DFT results

With hybrid DFT (HSE06), we obtain for a (10-10) slab of CdPb2STe2 (space group P-3m1) (film 11.3 angstroms in thickness) a computed min. direct gap of 0.837 eV.

With DFT (PBEsol), we obtain for a (10-10) film of FePt2 (about 13 Å thick, with Mn for the outermost Fe) a net magnetic moment μ of 1.37 Bohr magnetons per atom.

With DFT (r2SCAN), we obtain for an In atom occupying an Au lattice site in calcium gold copper germanide (Ca2AuCu3Ge4) (space group P-4m2) (1/4 substitution) an a-axis length of 4.162 angstrom, a c lattice constant of 10.46 angstrom, an average of the 4 shortest interatomic distances from the doping site of 2.648 angstrom and a relative variation of the volume per atom of 0.684 %.

With DFT (PBEsol), we obtain for a (1 1 0) slab of intermetallic Ag2CuIn4 (space group C2/m) (film 8.1 angstroms in thickness) a computed band gap of 0.00 eV.